Calculated properties

## Li<sub>2</sub>N<sub>4</sub>PV (space group #82)
DFT-r2SCAN results
electron density of states mass: 1.3 m_e
effective density of conduction states at 300 K: 3.6e+19 per cm³
distance to the next conduction band: 0.86 eV
hole mass: 2.2 m_e
hole density of states mass: 5.5 m_e
effective density of valence states at 300 K: 3.2e+20 per cm³

## CuIn2 (space group Fddd)
DFT-r2SCAN results
unscreened plasma energy of free electrons: 7.31 eV
least unscreened plasma energy over polarisations: 6.76 eV
lowest plasmon: 12.08 eV
plasmonic quality −ε1/ε2 at 633 nm: 1.2
sunlight absorbed by an opaque piece: 18 %
daylight through a 10 nm film: 13 %